Simulation summary

Task: estimate the optB86b-vdW result for hcp Y.
Answer: net magnetization 0.00 μB per atom